DFT results

UNi2Ba2S5 [C2/m] / r2SCAN / calculated E_gap 0.00 eV
Ir9ZrSc2 [P4/mmm] / r2SCAN / N(EF) with SOC 1.03 per eV per atom / SOC-corrected cohesive energy 6.62 eV/atom
Au2InBi [Pmmn] / r2SCAN / Au 5d projected DOS at the Fermi level (states/eV per Au atom) 0.089 / In 5s projected DOS at the Fermi level (states/eV per In atom) 0.11 / In 5p projected DOS at the Fermi level (states/eV per In atom) 0.37 / Bi 6s projected DOS at the Fermi level (states/eV per Bi atom) 0.030 / Bi 6p projected DOS at the Fermi level (states/eV per Bi atom) 0.53
Ag2Au2Bi [C2/m] / r2SCAN / 11 component of the elastic stiffness tensor in Voigt notation 110 GPa / 12 component of the elastic stiffness tensor in Voigt notation 92.4 GPa / 13 component of the elastic stiffness tensor in Voigt notation 89.3 GPa / 22 component of the elastic stiffness tensor in Voigt notation 109 GPa / 23 component of the elastic stiffness tensor in Voigt notation 88.4 GPa / 33 component of the elastic stiffness tensor in Voigt notation 109 GPa
SrNiSi2 [R-3m] / r2SCAN / g(EF) 0.29 per eV per atom
Ni6TaZr [P-6m2] / r2SCAN / shear modulus 90.1 GPa / E 237 GPa / Poisson ratio (ν) 0.32 / mass per unit volume 10.5 g/cm³ / K 217 GPa / universal elastic anisotropy (AU) 0.32
BaLuCuFeO5 [P4mm] / r2SCAN+U / average Bader volume of Ba 22.2 Å^3 / average Bader volume of Lu 11.5 Å^3 / average Bader volume of Cu 9.7 Å^3 / average Bader volume of Fe 8.4 Å^3 / average Bader volume of O 12.5 Å^3
HfZrCSb [P-3m1] / r2SCAN / g(EF) 0.46 per eV per atom
BiTi2As [P63/mmc] / r2SCAN / volume 19.9 Å³ per atom
gamma-Li3PS4 / r2SCAN / ΔE(VB1–VB2) 0.18 eV
C11H14N2OS [P-1] / HSE06 / calculated lowest direct bandgap 4.15 eV / calculated Eg^SOC 4.12 eV
YbFe4Ge2 [P42/mnm] / r2SCAN / Yb 5d projected DOS at the Fermi level (states/eV per Yb atom) 0.38 / Yb 4f projected DOS at the Fermi level (states/eV per Yb atom) 1.52 / Fe 3d projected DOS at the Fermi level (states/eV per Fe atom) 0.55 / Ge 4s projected DOS at the Fermi level (states/eV per Ge atom) 0.024 / Ge 4p projected DOS at the Fermi level (states/eV per Ge atom) 0.27